crystal  space group  theory  me* [m_e]
barium titanium tin oxide Ba₂TiSnO₆  Amm2, #38  PBEsol+U  0.32